TPSS run on Pb2SeS in P4/mmm, #123, +0.75% equibiaxial strain in (001) finished: atomic volume = 28.5 A^3/atom
PBEsol run on Pt3CoNb4Si4 in Pm, #6 finished: atomic volume = 14.5 A^3/atom